[r2SCAN+rVV10] Na2PbCl6 [P2_1/c, #14]: energy of formation = -1.47 eV per atom
[r2SCAN meta-GGA] Ba4Pt3Au [P-3m1, #164]: energy of formation = -0.86 eV per atom
[r2SCAN meta-GGA] Pr3ZnPO4 [P-3m1, #164]: energy of formation = -2.80 eV per atom
[r2SCAN meta-GGA] Sr2As2O7 [C2/m, #12]: energy of formation = -2.24 eV per atom
[r2SCAN+D4] ZnSbO2Cl [P4mm]: energy of formation = -1.48 eV per atom
[r2SCAN meta-GGA] ScCu2GeSi [P4/nmm, #129]: energy of formation = -0.47 eV per atom
[r2SCAN+rVV10] NaLaRuSi [P4/nmm]: energy of formation = -0.59 eV per atom
[r2SCAN meta-GGA] Zr3Mo2Ga3B [P6_3/mcm, #193]: energy of formation = -0.58 eV per atom